amorphous phase of In-Ga-Zn-O with 10:1:1 cation stoichiometry, O atom (bonded to 3 In; 2.85 Å from the defect) at an O vacancy (charge +2; the missing O was bonded to 3 In and 1 Ga; nearest metals Ga at 2.0 Å, In at 2.3 Å, In at 2.4 Å, In at 2.9 Å and In at 3.5 Å) by LAK on r2SCAN geometries (remark: such values missed their lab check; a learned potential made the glass; includes a lasting rearrangement of the glass) -> quadrupole coupling C_Q of ¹⁷O 5.07 MHz
a-In-Zn-O (cation ratio In:Zn = 2:1), O atom (bonded to 1 In and 3 Zn; 3.62 Å from the defect) at an O vacancy (charge 0; the missing O was bonded to 3 In and 1 Zn; nearest metals In at 1.7 Å, In at 2.2 Å, Zn at 2.3 Å, In at 2.7 Å and Zn at 3.4 Å) by r2SCAN (remark: such values missed their lab check; a learned potential made the glass; it may ionize in a larger cell) -> quadrupole coupling C_Q of ¹⁷O 1.48 MHz, field-gradient asymmetry η 0.32